Computed values

compound & symmetry & system & method & remark & ⁷⁵As nuclear quadrupole coupling constant [MHz] & site spin magnetisation (Voronoi-cell integration) [electrons] \\
\hline
zinc-blende GaAs & F-43m & Pt on Ga's site, charge +1, spin 1, about Cs symmetry, nucleus: As with 4 Ga at 2.45 to 2.46 Å, 6.18 Å from the atom with the most spin & DD-PBE0 on HSE06 geometries & the ground state is unsure; sensitive to the k-mesh & 15.9 & 0.024 \\